Within hybrid DFT (HSE06), a B–Al defect pair (B_Si–Al_Si) in diamond cubic Si (space group Fd-3m, cubic) (charge -1, spin 1/2, about C3v symmetry, nucleus: Si with 4 Si at 2.36 to 2.37 Å, 5.75 Å from the atom with the most spin, mean of 3 alike) (remark: probably depends on the cell's size; the isotropic part lacks core polarization) is found to have an isotropic ²⁹Si hyperfine parameter A_iso of -3.15 MHz and an anisotropic part b of the silicon-29 hyperfine interaction (where A∥ = a + 2b) of -1.61 MHz.